Mo growth on Mo(321) by thermal ALD, half-cycle A: MoOCl4, half-cycle B: H2O, doses: 10 Pa for 2 s then 100 Pa for 10 s, with 5 s purges | a mean-field microkinetic model on r2SCAN+rVV10//rev-vdW-DF2 (worse than guessing on published processes) (remark: this model missed its lab check; every site acts as a step edge in the model; saturation is unsure, as dense layers rebuild the surface; no growth of Mo, with solid MoO2 favoured; that may be false, as this functional puts deposition too far uphill) | net Mo growth per cycle (100 °C): 0.00 atoms/nm² | net Mo growth per cycle (200 °C): 0.00 atoms/nm² | net Mo growth per cycle (300 °C): 0.00 atoms/nm² | net Mo growth per cycle (400 °C): 0.00 atoms/nm²